First-principles data

We ran r2SCAN on a complex of a Mg dopant on a Ga site and As on the Ga site in GaAs (charge -1, atom: As with 3 Ga at 2.41 to 2.42 Å and 1 Mg at 2.53 Å, 2.5 Å from the defect) and found that its Bader charge of As (ground state) is -0.94 e and its change in the Bader charge of As (from the perfect crystal) is -0.27 e. When a complex of a vacant In site and a Si dopant on an In site in CuAu-I ordered GaInAs2 (space group #115) (In and Ga in alternate (001) planes (the real alloy is mostly random), charge -2, atom: As with 1 Si at 2.39 Å and 2 Ga at 2.51 to 2.52 Å, 2.4 Å from the defect) is calculated with r2SCAN, the Bader charge of As (ground state) is -0.56 e and the change in the Bader charge of As (from the perfect crystal) is 0.13 e. We ran r2SCAN on r2SCAN+rVV10 geometries on an As atom (bonded to 3 H, and to Pt of the surface) of intact adsorbed AsH3 on uncovered (111) face of platinum (coverage 0.94 per nm²) (remark: at best metastable, as a reacted form is lower) and found that its Bader charge of As (ground state) is 1.02 e, its Bader charge of As (with the core hole, counting its charge) is 0.59 e and its adsorbate's gain of Bader electrons with the core hole (which overstates the charge transfer) is 0.79.